Simulation summary

FeMgRh (P4/nmm); r2SCAN; mean imaginary dielectric constant ε₂ due to interband transitions at wavelengths of 800 to 2500 nm 24
CNi3 (Pnma); r2SCAN; imaginary part of the interband dielectric function at 3 eV 13; imaginary part of the interband dielectric function at 5 eV 6.6
ordered Ba0.75Ca0.25 (Fm-3m); r2SCAN; average Ba Bader charge 0.39 e; average Ca Bader charge -1.16 e
FeNiRhGa (F-43m); r2SCAN+SOC; total spin magnetisation (μ₀M_spin) 0.94 T
La2Pt3Ge (Pmm2); r2SCAN; L* (CIELAB colour) 75; CIE 1976 a* coordinate 1; CIE 1976 b* coordinate 5; C* 6
delafossite AgCrO2 (R-3m); r2SCAN+U; in-plane (ab) electron effective mass 1.3 m₀; electron effective mass along c 0.54 m₀
AgNTi2 (Pmmn); r2SCAN; ratio of absorption cross-section to particle volume for a small sphere suspended in water at wavelengths of 400 to 700 nm 17 μm²/μm³; ratio of absorption cross-section to particle volume for a small sphere suspended in water at wavelengths of 700 to 1350 nm 4.5 μm²/μm³
RbK2NpS4 (P2/m); r2SCAN+rVV10; m*_DOS (electrons) 9.0 m₀; electron effective density of states (Nc) at 300 K 6.8e+20 cm⁻³; energy offset of the next same-spin conduction band 0.00 eV; effective mass of a hole (m*_h) 3.8 m₀; m*_DOS,h 5.6 m₀; effective density of states in the valence band at 300 K 3.3e+20 cm⁻³